Calculated properties

Crystal, Theory, Remark, Result
Fm-3m CaF2(111) on Fm-3m Cu(111), r²SCAN+rVV10, an idealized interface; this method failed its lab check, inverse interfacial capacitance density at fixed ionic positions 1.8 m²/F; ΔEOT (frozen ions) 0.6 Å
4H-SiC with an a-Al₀.₇Ta₀.₃O₁.₅₄N₀.₁₇ overlayer, r²SCAN with hybrid band edges, a learned potential made the glass; this method failed a lab check: barrier for electrons, conduction-band edge of Al₀.₇Ta₀.₃O₁.₅₄N₀.₁₇ above that of 4H-SiC 0.635 eV
Bi₂Al₄O₉(010)/GeSe(001) heterointerface, r²SCAN+rVV10 with HSE06 band edges, -, valence-band edge of Bi₂Al₄O₉ above that of GeSe -2.76 eV; conduction-band edge of Bi₂Al₄O₉ above that of GeSe -0.23 eV
amorphous Y0.8Ca0.2O1.4 on GaN, r2SCAN, a learned potential made the glass, insulator density 4.429 g/cm^3; electronic dielectric constant of the gate insulator 3.618